First-principles data

trigonal MoNi$_{2}$S$_{2}$Se$_{4}$ [P3m1, #156] (with the lattice vectors of V$_{2}$MoS$_{2}$Se$_{4}$) was studied in HSEsol, where its calculated VBM–CBM gap equals 0.00 eV.